DFT results

SnTiCa2O6 in P4/mmm; LAK (remark: doubtful); CBM effective mass 0.70 m_e